Simulation summary

Compound, Space group, Case, Theory, Remark, Result
tetragonal O₆SnSr₂Ta, P4/mmm, -, GGA-PBEsol, -, computed energy gap 0.0 eV
orthorhombic B₄CoFe₂Ni, Pmc2₁, 2:2 superlattice, PET-OMat-S (machine-learned potential), -, heat of formation -0.3 eV/atom
orthorhombic Cd₂O₈SSe, Amm2, 1:1 superlattice, rSCAN, -, CBM effective mass 0.42 m0
tetragonal CeHfO₄, P4/mmm, 1:1 superlattice, MACE-MPA-0+D3(BJ) (machine-learned potential), -, "Hill shear modulus 74.58 GPa; modulus of elasticity (Hill average) 201.2 GPa; νH 0.349; speed of sound (longitudinal, polycrystalline) 6.039 km s⁻¹; polycrystalline transverse sound velocity 2.911 km s⁻¹; Debye temperature from elastic wave velocities 425.2 K"
Re3Ir, I4/mmm, -, PET-OMat-S (machine-learned potential), -, mean atomic volume 15 Å^3/atom
VGeSe4, P-3m1, 1 + 1 superlattice, optB86b-vdW, -, net magnetization 0.1 μB per atom
InS, -, "free-standing 2D crystal, two monolayers in the same orientation, sulfur above sulfur", PBE+D3(BJ), -, VBM depth below vacuum 6.2 eV
Cr₂S₂Se, -, "free-standing 2D crystal, bilayer, one layer rotated by 180°, S directly above Cr", r²SCAN, doubtful, vacuum work function 5.2 eV
Bi₂SeTe₂, -, "free-standing 2D crystal, 2L, θ = 180°, Te atop Te", PBE+D3, -, computed minimum vertical band gap 0.909 eV
BiSbSTe2, -, "sheet, two layers, turned 180°, Te over Te", PBE+D3(BJ), doubtful, electron affinity χ 4.3 eV
GeSe₂, -, free-standing 2D crystal, PBE+D3(BJ), -, vacuum work function 5.5 eV
cubic CInMn₃, Pm3̄m, -, r²SCAN, -, net magnetization 1.7 μB per atom
InGaAlAs3, Pc, 2 + 2 superlattice, PET-OMat-S (machine-learned potential), -, Hill shear modulus 33.39 GPa; modulus of elasticity (Hill average) 83.81 GPa
trigonal ordered Zn₀.₅Hg₀.₅S, P3m1, -, GLLB-SC, -, directionally averaged hole effective mass (harmonic mean) 0.337 m0
BeCSSi, -, free-standing 2D crystal, PBE+D3, -, computed energy gap 0.4 eV
orthorhombic AgAu₂NaO₂, Cmme, 2:2 superlattice, GGA-PBEsol, -, avg. distance from Na to its 2 NNs 2.190 angstrom